Computed values

| Compound | Space group | Method | ΔE$_{f}$ [eV/atom] |
|---|---|---|---|
| ZrCo4Zn | F-43m | r²SCAN | -0.17 |